Calculated properties

GaInAs2 (100) surface (P-4m2), 10.4 Å thick by AM05 => VBM depth below vacuum 4.70 eV
CuCsBr3 (I4/mmm), neutral bromine monovacancy (V_Br) (site 1 of 2), 30-atom supercell, referenced to the pure elements by r2SCAN meta-GGA => ΔEf 1.41 eV
L12 AuCu3 (Pm-3m), Rh substituting for Cu, 16.7% Rh by r²SCAN+SOC => density of states within about 0.4 eV of the Fermi energy 0.433 states/eV per atom
MoW2HfSi8 (Fmmm) by DFT-LDA => density of states within about 0.4 eV of the Fermi energy 0.292 states/eV per atom
Ga2BN3 (Imm2), neutral nitrogen monovacancy (V_N) (next to 1 B), 30-site supercell by HSE06 hybrid DFT => theoretical largest energy gap near the Fermi level 2.309 eV, theoretical E_LUMO − E_HOMO 0.916 eV, total spin moment per cell 1 μB, largest atomic spin magnetic moment 0.225 μB
Ga4Al2P3Sb3 (P3m1), neutral Ga-on-Al antisite (next to 3 P and 1 Sb), 36-atom cell, from the pure elements by MACE-MPA-0 (machine-learned potential) => ΔEf 0.27 eV
AlLiRb2H6 (110) surface (Fm-3m), 8.4 Å thick by HSE06 hybrid DFT => E_vac − E_CBM 1.92 eV
La2PtPdP2 (P-6m2), S substituting for P (next to 3 Pd), 1 in 8 by DFT (PBEsol) => ΔE_sub -0.29 eV